Simulation summary

TaN (10-10) in P63/mmc, no. 194, 7.5 Å film
functional: r²SCAN+rVV10
density of states within about 0.2 eV of the Fermi energy: 0.446 states/eV per atom

Li2HfF6 in P-31m, (10-10) surface, 17.2 Å film
functional: HSE06@PBE
calculated E_g (direct): 9.756 eV

AuIn2Sn2 (010) in Fmm2, no. 42, 4.9 Å film
functional: PBE
remark: doubtful: it includes the strain energy of another functional's geometry
surface formation energy: 0.31 J/m²

BiSbN2F2 in C2/c, no. 15, sheet, 2 layers
functional: LDA
electron affinity χ: 5.13 eV

ordered Cd0.5Zn0.5S (11-20) in R3m, no. 160, 4.0 Å film
functional: PBE
surface formation energy: 0.26 J/m²

Hf4TiC2N3 in Cm, no. 8
functional: optB88-vdW
density of states within about 0.4 eV of the Fermi energy: 0.257 states/eV per atom

alpha-quartz GeO2 in P3221, no. 154, N at the O position, 5.56% N
functional: PBEsol
lattice parameter along the a axis: 5.006 Å
length of lattice vector c: 5.710 Å
average nearest-neighbor distance at the 2-coordinate dopant site: 1.853 Å
change in cell volume per atom: 0.082 %

CoAgIr (100) in Imm2, no. 44, 6.7 Å film
functional: PBEsol
density of states within about 0.2 eV of the Fermi energy: 1.312 states/eV per atom
largest on-site spin moment: 2.021 μB